Simulation summary

compound; space group; case; theory; remark; electronic density of states near the Fermi level (within about 0.2 eV) [states/eV per atom]
Zr2Sn(10-10) slab; P6_3/mmc, #194; 8.7 Å thick; PBEsol; -; 0.982
MgLaZn(10-10) slab; P-62m, #189; 6.4 Å thick; r2SCAN; doubtful; 0.996
Ag7Cu3; P4/mmm, #123; -; r²SCAN+SOC; -; 0.279
ScCuB; Cmcm, #63; -; LDA; -; 0.379